Computed values

We ran r²SCAN on orthorhombic Sr2Au3Ga2 (Cmcm, #63) and found that its magnetic moment is 0.00 μB per atom. We ran r2SCANh on triclinic Sc17GaMo3O36 (P1, #1) and found that its magnetic moment is 0.00 μB per atom. We ran r²SCAN on orthorhombic Ra2Sn (Pnma, #62) and found that its magnetic moment is 0.00 μB per atom. When trigonal Be35IrO36 (P3m1, #156) is calculated with r²SCAN, the magnetic moment is 0.00 μB per atom.